Calculated properties

* trigonal In<sub>4</sub>Te<sub>2</sub>SeS (P3m1): r2SCAN+D3(BJ) (remark: doubtful: it includes the strain energy of another functional's geometry) formation enthalpy -0.5 eV/atom